Calculated properties

AlInSb2 (P-4m2) | GGA-PBE | energy of mixing from AlSb and InSb in the F-43m structure 10.79 meV/atom
ordered Al<sub>0.75</sub>In<sub>0.25</sub>Sb (P-43m) | HSEsol (remark: doubtful: it includes the strain energy of another functional's geometry) | energy of mixing from AlSb and InSb in the F-43m structure 4.065 meV/atom